Calculated properties

HSE gives the Be–P complex (Be<sub>Si</sub>–P<sub>Si</sub>) in 4H-SiC (remark: at or just beyond a band edge in HSE06) an ε(+/0) − E<sub>v</sub> of -0.09 eV and an E<sub>c</sub> − ε(+/0) of 3.23 eV.
HSE predicts that H at an interstitial site in AlAsO<sub>4</sub> (P3<sub>1</sub>21) (remark: further charges may be stable) has an ε(+/-) − E<sub>v</sub> of 4.32 eV and an E<sub>c</sub> − ε(+/-) of 1.97 eV.